{"formula": "amorphous SiO₂ surface with an OH density of 4.1 nm⁻²", "case": "butanethiol adsorbed, simulation cell cross-section 1.45 nm²", "xc": "optB88-vdW//r2SCAN+rVV10", "remark": "not checked against measurements; one patch of a glass that a learned potential made; the slab has a lower form", "adsorption energy for molecular (undissociated) adsorption, negative if favorable [eV]": -1.14}
{"formula": "bare W(110)", "case": "bis(ethylbenzene)molybdenum adsorbed on a full inhibitor layer of acetic acid (bound by AcOH → C2H3O2* + ½ H2; 7.4 per nm²), 1.48 nm² cell", "xc": "rev-vdW-DF2//r2SCAN+rVV10", "remark": "not checked against measurements", "adsorption energy for molecular (undissociated) adsorption, negative if favorable [eV]": -0.63}